Crystal	Case	Method	Remark	Result
Si–N bond cleavage by HF together with H<sub>3</sub>O⁺ in the silicon nitride cluster model Si(OH)<sub>3</sub>-N(SiH<sub>3</sub>)<sub>2</sub> in aqueous solution	3 additional explicit water molecules, 1 M preassociated etchant, associative pathway	DLPNO-CCSD(T)/CBS//B3LYP-D4 plus ωB97M-V/SMD solvation	this method missed its lab check; ωB97M-V's Si-N barriers are far below those from measured etch rates	Gibbs free energy barrier at 25 °C (largest rise from the reactants or any preceding minimum) 59.2 kJ/mol; log₁₀(k<sub>TST</sub>/s⁻¹) per bond (25 °C, [preassociated etchant] = 1 M) 2.4
Ga-P bond oxidation in an aqueous medium with H<sub>2</sub>O<sub>2</sub> as the oxidizing agent (GaP represented by a Ga(OH)<sub>2</sub>(H<sub>2</sub>O)-PH<sub>2</sub> cluster)	3 extra explicit H2O, [etchant] = 1 M, multistep oxidation, not the lowest path found	ωB97M-V/C-PCM//B3LYP-D4	this method missed its lab check; probably too high, as this functional overestimates saddles with a long O-O bond; the metal has fewer neighbors than in many solids, so may react far more easily than its film; the metal may hold too few waters; ωB97M-V's barriers on metals are below measured ones	Gibbs free energy barrier at 25 °C (largest rise from the reactants or any preceding minimum) 126.1 kJ/mol
aqueous oxidation of the Si-H bond of Si(OH)-H on an edge of a ten-atom cage cut from silicon and capped with H, as on a (100) face (a cluster model of silicon) by peracetic acid	reactants plus 3 explicit H2O, etchant conc. 1 M, multistep oxidative route	ωB97M-V/C-PCM//B3LYP-D4	this method missed its lab check	Gibbs free energy barrier at 25 °C (largest rise from the reactants or any preceding minimum) 109.6 kJ/mol; common logarithm of the transition-state theory (TST) rate per bond per second in 1 molar etchant at 25 °C -6.4
aqueous oxidation of the Si-Si bond of SiF-Si across the dimer of a nine-atom cage cut from Si(100) and capped with H (a cluster model of silicon) by peracetic acid	reactants plus 3 explicit H2O, etchant conc. 1 M, multistep oxidative route	ωB97M-V/C-PCM//B3LYP-D4	this method missed its lab check	Gibbs free energy barrier at 25 °C (largest rise from the reactants or any preceding minimum) 85.4 kJ/mol; common logarithm of the transition-state theory (TST) rate per bond per second in 1 molar etchant at 25 °C -2.2
Si-N bond breaking in silicon nitride (modeled by the cluster Si(OH)<sub>3</sub>-NHSiH<sub>3</sub>) by an aqueous etchant of HF plus HCl	3 additional explicit water molecules, 1 M preassociated etchant, associative pathway	r²SCAN-D4/SMD//B3LYP-D4	this method missed its lab check; ωB97M-V's Si-N barriers are far below those from measured etch rates	Gibbs free energy barrier at 25 °C (largest rise from the reactants or any preceding minimum) 21.7 kJ/mol; log₁₀(k<sub>TST</sub>/s⁻¹) per bond (25 °C, [preassociated etchant] = 1 M) 9.0
the aqueous cleavage of the Si-N bond of Si(NH2)3-NHBH2 (a cluster model of SiBN) by OH⁻	3 further explicit waters, etchant at 1 mol/L, associative path	ωB97M-V/SMD//B3LYP-D4	this method missed its lab check; ωB97M-V's Si-N barriers are far below those from measured etch rates	Gibbs free energy barrier at 25 °C (largest rise from the reactants or any preceding minimum) 68.2 kJ/mol; common logarithm of the transition-state theory (TST) rate per bond per second in 1 molar etchant at 25 °C 0.8; log_10 of the per-bond second-order Eyring rate constant (M⁻¹ s⁻¹) at 25 °C in the dilute limit 0.8
aqueous Si–O hydrolysis (cluster: Si(OSiH<sub>3</sub>)(OH)F-OSiH<sub>3</sub>, model for: SiO<sub>2</sub>, reagent: H2O, assisting species: H<sub>3</sub>PO<sub>4</sub>)	microsolvated by 3 extra waters, 1 mol/L etchant, associative route	ωB97M-V/SMD//B3LYP-D4	this method missed its lab check	Gibbs free energy barrier at 25 °C (largest rise from the reactants or any preceding minimum) 64.5 kJ/mol; common logarithm of the transition-state theory (TST) rate per bond per second in 1 molar etchant at 25 °C 1.5; log_10 of the per-bond second-order Eyring rate constant (M⁻¹ s⁻¹) at 25 °C in the dilute limit 1.5
Si–O bond cleavage in the low-k organosilicate cluster model Si(CH<sub>3</sub>)(OH)<sub>2</sub>–OSiH<sub>3</sub> by HF with HCl in aqueous solution	3 additional explicit water molecules, 1 M preassociated etchant, associative pathway	PBE0-D3(BJ)/SMD//B3LYP-D4	this method missed its lab check	Gibbs free energy barrier at 25 °C (largest rise from the reactants or any preceding minimum) 64.7 kJ/mol; log₁₀(k<sub>TST</sub>/s⁻¹) per bond (25 °C, [preassociated etchant] = 1 M) 1.5
Si-N bond breaking in silicon nitride (modeled by the cluster Si(NH<sub>2</sub>)<sub>3</sub>-NH<sub>2</sub>) by an aqueous etchant of HF plus H<sub>3</sub>PO<sub>4</sub>	1 M pre-complexed etchant, +3 explicit H2O, associative route, alternative to the lowest route found	PBE0-D3(BJ)/SMD//B3LYP-D4	this method missed its lab check; ωB97M-V's Si-N barriers are far below those from measured etch rates	Gibbs free energy barrier at 25 °C (largest rise from the reactants or any preceding minimum) 109.7 kJ/mol
Si–O bond scission in Si(CH<sub>3</sub>)<sub>3</sub>–OSiH<sub>3</sub> (low-k SiCOH cluster model) by HF together with H<sub>3</sub>O⁺ in water	3 additional explicit water molecules, 1 M preassociated etchant, direct pathway without adduct formation	ωB97M-V/SMD//B3LYP-D4	this method missed its lab check	Gibbs free energy barrier at 25 °C (largest rise from the reactants or any preceding minimum) 79.5 kJ/mol; log₁₀(k<sub>TST</sub>/s⁻¹) per bond (25 °C, [preassociated etchant] = 1 M) -1.1
acid-promoted hydrolysis of the Si–C linkage in Si(OH)<sub>3</sub>–C(SiH<sub>3</sub>)<sub>3</sub> (model compound for SiC or SiCO) with aqueous H<sub>3</sub>O⁺	microsolvated by 3 extra waters, 1 mol/L etchant, associative route	LC-ωPBE-D3(BJ)/SMD//B3LYP-D4	this method missed its lab check; probably too high, as the hydronium must stay beside the bond	Gibbs free energy barrier at 25 °C (largest rise from the reactants or any preceding minimum) 186.9 kJ/mol; common logarithm of the transition-state theory (TST) rate per bond per second in 1 molar etchant at 25 °C -19.9
Si-Si bond breaking by a pair of HF molecules in water for silicon modeled as a Si(SiH<sub>3</sub>)F<sub>2</sub>-SiH<sub>3</sub> cluster	3 additional explicit water molecules, 1 M preassociated etchant, associative pathway	DLPNO-CCSD(T)/CBS//B3LYP-D4 plus ωB97M-V/SMD solvation	this method missed its lab check	Gibbs free energy barrier at 25 °C (largest rise from the reactants or any preceding minimum) 104.1 kJ/mol; log₁₀(k<sub>TST</sub>/s⁻¹) per bond (25 °C, [preassociated etchant] = 1 M) -5.4
the aqueous cleavage of the Ge-Si bond of Ge(SiH3)(OH)2-SiH3 (a cluster model of SiGe) by F⁻	2 further explicit waters, etchant at 1 mol/L, associative path	ωB97M-V/SMD//B3LYP-D4	this method missed its lab check; ωB97M-V's barriers for Ge and SiGe are far above those from measured etch rates	Gibbs free energy barrier at 25 °C (largest rise from the reactants or any preceding minimum) 107.5 kJ/mol; common logarithm of the transition-state theory (TST) rate per bond per second in 1 molar etchant at 25 °C -6.0; log_10 of the per-bond second-order Eyring rate constant (M⁻¹ s⁻¹) at 25 °C in the dilute limit -6.0
aqueous cleavage of the Si-Cl bond of Si(OSiH3)3-Cl (a cluster model of SiO2 with leftover Cl) by F⁻	microsolvated by 3 extra waters, 1 mol/L etchant, associative route	PBE0-D3(BJ)/SMD//B3LYP-D4	this method missed its lab check; rough, as its top isn't a saddle	Gibbs free energy barrier at 25 °C (largest rise from the reactants or any preceding minimum) 47.8 kJ/mol; common logarithm of the transition-state theory (TST) rate per bond per second in 1 molar etchant at 25 °C 4.4
aqueous cleavage of the Si-N bond of SiH2(NH2)-NHSiH3 (a cluster model of hydrogen-rich nitride or polysilazane) by F⁻	microsolvated by 3 extra waters, 1 mol/L etchant, associative route	r²SCAN-D4/SMD//B3LYP-D4	this method missed its lab check; ωB97M-V's Si-N barriers are far below those from measured etch rates	Gibbs free energy barrier at 25 °C (largest rise from the reactants or any preceding minimum) 59.1 kJ/mol; common logarithm of the transition-state theory (TST) rate per bond per second in 1 molar etchant at 25 °C 2.4
reaction of HF with Si(CH<sub>3</sub>)<sub>2</sub>(NH<sub>2</sub>)–NHSiH<sub>3</sub> (model compound for SiCN) that cleaves the Si–N linkage in aqueous solution	3 additional explicit waters, etchant concentration 1 mol/L, associative mechanism, alternative to the lowest-energy path located	LC-ωPBE-D3(BJ)/SMD//B3LYP-D4	this method missed its lab check; ωB97M-V's Si-N barriers are far below those from measured etch rates	Gibbs free energy barrier at 25 °C (largest rise from the reactants or any preceding minimum) 65.6 kJ/mol